Calculated properties

DFT (LDA) predicts that Hf2ZnSbAs2 (P-4m2) has an average volume per atom of 19 Å³/atom.
r2SCAN+rVV10 gives antiperovskite Ba3SnO (Pm-3m, cubic) a bulk elastic modulus of 43 GPa.